Calculated properties

Q: What does rev-vdW-DF2 give for the reaction Ir(MeCp)(cod)* → Ir(MeCp)* + cod* on Ir(211) precovered with 1.1 (MeCp) per nm² (1.82 nm² cell, cod: 1,5-cyclooctadiene) (remark: DFT didn't follow the whole path)?
A: The breaking Ir-C bond distance at the TS is 2.79 Å, the ν_imag of the transition state (magnitude, slab frozen) is 73 1/cm, the net Bader charge of the adsorbate at the transition state is -0.50 e and the ΔZPE‡ (forward) is -0.13 eV.